r2SCAN run on ScFe2C2 (Fddd) finished: Fe–C nearest-neighbor distance = 1.83 angstrom, Sc–C nearest-neighbor distance = 2.43 angstrom
r2SCAN run on hexagonal iridium monoboride (P63/mmc) finished: minimum B–B interatomic distance = 1.98 angstrom, Ir–B nearest-neighbor distance = 2.24 angstrom
r2SCAN run on FePd2Pt (P21/m) finished: Fe–Pt nearest-neighbor distance = 2.59 angstrom, Fe–Pd nearest-neighbor distance = 2.64 angstrom, minimum Pd–Pd interatomic distance = 2.68 angstrom
r2SCAN+rVV10 run on rhombohedral Y8Si3AsTe4 (R-3m) finished: Y–Si nearest-neighbor distance = 2.87 angstrom, Y–As nearest-neighbor distance = 2.90 angstrom, Y–Te nearest-neighbor distance = 3.12 angstrom
r2SCAN run on tetragonal Ni2IrPt (P4/mmm) finished: Ni–Ir nearest-neighbor distance = 2.57 angstrom, Ni–Pt nearest-neighbor distance = 2.63 angstrom
r2SCAN+U run on rutile NiF2 (P42/mnm) finished: Ni–F nearest-neighbor distance = 2.00 angstrom
r2SCAN run on Sr2PtAlO6 (R-3m) finished: Al–O nearest-neighbor distance = 1.87 angstrom, Pt–O nearest-neighbor distance = 1.96 angstrom, Sr–O nearest-neighbor distance = 2.71 angstrom
r2SCAN run on rhombohedral YZr6Sn4 (R-3m) finished: Y–Sn nearest-neighbor distance = 2.97 angstrom, minimum Zr–Zr interatomic distance = 3.05 angstrom, Zr–Sn nearest-neighbor distance = 3.06 angstrom